Calculated properties

Crystal & Symmetry & Case & Functional & Remark & Formation enthalpy [eV per atom] \\
\hline
monoclinic AlAs$_4$Ga$_3$ & Pm & - & PET-OMat-S (machine-learned potential) & - & -0.36 \\
PdPtSe2S2 & P-1 & - & PBEsol & - & -0.29 \\
cubic AgCl$_6$CsKSb & F$\bar{4}$3m & - & PBE & - & -1.28 \\
monoclinic KNaO$_3$Ti & C2/c & - & PBEsol & - & -2.52 \\
GeBiSbTe4 & R3m & 2D form, 1-layer slab & vdW-DF-C09 & doubtful: it includes the strain energy of another functional's geometry & -0.10 \\
rhombohedral GaInSe$_2$ & R3m & isolated sheet, 1 monolayer & r2SCAN & doubtful: it includes the strain energy of another functional's geometry & -0.65 \\
TaNbCN & P3m1 & - & PBE & - & -0.73 \\
rhombohedral Au$_2$BiInSb$_2$ & R3m & - & PBE & - & -0.05 \\